Computed values

Within r2SCAN+U, MnAlSbO5 in Pbam is found to have an enthalpy of formation of -2.13 eV atom⁻¹.

Cs3HgI5 in Pbca, #61 was studied in r2SCAN+rVV10, where its frequency of the lowest Γ-point optical mode equals 14 cm-1 and its highest zone-centre phonon wavenumber with the longitudinal-optical (LO) correction equals 144 cm-1.

HgTeO3 in P-1 was studied in DFT (r2SCAN), where its computed direct band gap equals 2.87 eV.

Within anisotropic Eliashberg theory in r2SCAN, MoAlSi in P3212 is found to have an anisotropic Eliashberg Tc with the r2SCAN functional (incl. SOC correction, if any) of 0.5 K.

bismuth orthoborate (1 0 0) in P2_1/c, #14 was studied in DFT (r2SCAN), where its surface energy γ equals 0.24 J m-2.

Within DFT (r2SCAN), LiCa2FeN2 in P4_2/mnm, #136 is found to have a modulus of rigidity (G) of 44 GPa and a Young's modulus of elasticity of 111 GPa.

calcium orthogermanate (20-21) in P-3m1, #164 was studied in DFT (r2SCAN), where its surface energy γ equals 1.07 J m-2.

Within r2SCAN+rVV10, Sc6O in P-31m, #162 is found to have a modulus of rigidity (G) of 46 GPa and a Young's modulus of elasticity of 114 GPa.

Within DFT (r2SCAN), InAl2P3 in Cmc21 (temperature: 300) is found to have a lattice contribution to the c-axis thermal conductivity at room temperature from Boltzmann transport theory at the r2SCAN level of 28.72 W/(m K).

SNGS in P321, #150 (temperature: 300, mass of: Sr, mass: 137.3) was studied in Boltzmann equation in r2SCAN, with Sr's mass set to 137.3, where its orientation-averaged phonon thermal conductivity at room temperature from the Boltzmann transport equation using r²SCAN and a modified mass for one element equals 1.59 W/(m K), its phonon thermal conductivity κ_ph in the highest-κ direction at room temperature, from the Boltzmann equation with r2SCAN and a modified mass for one element equals 2.02 W/(m K), its lowest directional κ_L at room temperature (r2SCAN, phonon BTE, mass of one element altered) equals 1.37 W/(m K), its r2SCAN-BTE phonon thermal conductivity anisotropy factor (highest/lowest direction) at room temperature after changing the atomic mass of one element equals 1.47, its orientationally averaged lattice thermal conductivity κ_l at room temperature with monoisotopic elements and mass substitution on one species (Peierls–Boltzmann equation, r2SCAN) equals 1.60 W/(m K) and its mean relative phonon linewidth at room temperature (BTE, r2SCAN, one element's mass changed) equals 3.12 %.

Within Boltzmann equation in the hybrid HSE06, with Zr's mass set to 47.9, Mg6ZrO8 in Fm-3m (temperature: 600, mass of: Zr, mass: 47.9) is found to have a HSE06 Boltzmann-transport mean phonon thermal conductivity at 600 K with mass substitution on one element of 4.30 W/(m K), a maximum directional κ_lat at T = 600 K from the phonon BTE with HSE06 force constants and an artificial mass for one element of 4.30 W/(m K), a lowest directional κ_L at 600 K from the HSE06 phonon Boltzmann transport equation with one element's mass modified of 4.30 W/(m K), a κ_ph along the most conductive direction divided by κ_ph along the least conductive at 600 K (Peierls–Boltzmann equation, HSE06, one element's mass artificially changed) of 1.00, an average isotopically pure lattice thermal conductivity at 600 K (BTE, HSE06, atomic mass of one element changed) of 4.32 W/(m K) and an average phonon linewidth-to-frequency ratio at 600 K from the HSE06 Boltzmann transport equation with the mass of one element altered of 6.65 %.

Within r2SCAN+U, Ga2V3O8 in C2/c, #15 is found to have a modulus of rigidity (G) of 71 GPa and a Young's modulus of elasticity of 186 GPa.

BaW4O12 in Im-3m, #229 was studied in DFT (r2SCAN), where its phonon mean free path at 50% cumulative lattice thermal conductivity at room temperature (BTE, r2SCAN) equals 37.0 nm and its fractional four-phonon contribution to the inverse lifetime of heat-carrying phonons at room temperature from Boltzmann transport theory at the r2SCAN level equals 8.6 %.

Within r2SCAN+U+rVV10, CsMoBr6 in R-3m, #166 is found to have an enthalpy of formation of -0.89 eV atom⁻¹.

NaInO2 in R-3m was studied in DFT (r2SCAN), where its density ρ equals 5.70 g/cm3, its formation energy with respect to competing phases equals -171 meV atom⁻¹ and its E_coh per atom equals 4.17 eV atom⁻¹.

Within DFT (r2SCAN), Fe2MnGa in P4/mmm is found to have a density ρ of 7.78 g/cm3, a formation energy with respect to competing phases of 30 meV atom⁻¹, an E_coh per atom of 3.96 eV atom⁻¹ and a N(E_F) of 0.57 per eV per atom.

Within PBE0, Ba2Sn3O8 in C2/m is found to have an enthalpy of formation of -2.12 eV atom⁻¹.

Within r2SCAN+U, wilhelmkleinite (ZnFe2(AsO4)2(OH)2) is found to have a computed VBM–CBM gap of 2.96 eV.

Within DFT (r2SCAN), CaMg2NiGe3 in C2/m is found to have an enthalpy of formation of -0.40 eV atom⁻¹.

Sr2CaSn2N2 (1 0 0) in P2_1/m, #11 was studied in DFT (r2SCAN), where its work function Φ equals 3.73 eV.

BiPdTe in P213 was studied in DFT (r2SCAN), where its volume equals 25.3 Å³ per atom.

Within r2SCAN+rVV10, Na2Tl3Cd2Te5 in C2/m is found to have a density ρ of 6.62 g/cm3, a formation energy with respect to competing phases of 59 meV atom⁻¹, an E_coh per atom of 2.58 eV atom⁻¹ and a N(E_F) of 0.21 per eV per atom.

Mn3Al5 in I4/mmm, #139 was studied in r2SCAN, with independent particles, where its Im(ñ) of the film at 193 nm equals 2.57, its n_film(193 nm) equals 1.25 and its thickness giving an optical density (OD) of 3 at a wavelength of 193 nm equals 43 nm.

Nb4Pd5 in I4/mmm was studied in DFT (r2SCAN), where its enthalpy of formation equals -0.28 eV atom⁻¹.